Computed values

formula & symmetry & case & theory & remark & energy of substitution [eV] \\
\hline
Ti2AlN MAX phase & - & arsenic atom occupying an aluminum lattice site (As(Al)), 1 in every 8 substituted & GGA-PBEsol & - & -0.33 \\
intermetallic Hf3VZn8 & Cm, monoclinic & gallium atom occupying a zinc lattice site (Ga(Zn)) (site 2 of 4), 1 in every 24 substituted & GGA-PBEsol & - & -0.45 \\
V2Ir3Al & P4/mmm & Sn substituting for Al, 1 in 4 & r2SCAN+SOC & - & 2.62 \\
Ga2B2P3Sb & P1, triclinic & tellurium atom occupying a phosphorus lattice site (Te(P)) (site 2 of 6), 1 in every 12 substituted & LDA & doubtful: it includes the strain energy of another functional's geometry & 1.77 \\
titanium disilicide & C2/c, monoclinic & niobium atom occupying a titanium lattice site (Nb(Ti)), 1 in every 10 substituted & r²SCAN & - & 0.39 \\
RbInAs (rubidium indium arsenide) & C2/m, monoclinic & lead atom occupying an indium lattice site (Pb(In)), 1 in every 12 substituted & LDA & doubtful: it includes the strain energy of another functional's geometry & 0.81 \\
intermetallic Ti2NbMo3 & C2, monoclinic & hafnium atom occupying a molybdenum lattice site (Hf(Mo)) (next to 6 Mo, 4 Nb and 4 Ti), 1 in every 12 substituted & GGA-PBEsol & - & 0.62 \\
BaSrAg2Te2F2 & P4mm, tetragonal & hydrogen atom occupying a fluorine lattice site (H(F)), 1 in every 8 substituted & r²SCAN & - & 5.29 \\